DFT results

Task: estimate the DFT-PBE result for FePt2Ni9 intermetallic [Cmmm].
Answer: DOS near E_F (about ±0.4 eV) 1.287 states/eV per atom, spin polarisation in the vicinity of the Fermi level -56.03 % and maximum site-projected spin moment 2.920 μ_B